Formula & Symmetry & Method & Electronic density of states near the Fermi level (within about 0.2 eV) [states/eV per atom] & Average v$_F$ [10⁵ m/s] \\
\hline
trigonal CuZnO$_2$ & P3m1 & DFT (PBE) & 0.709 & 2.024 \\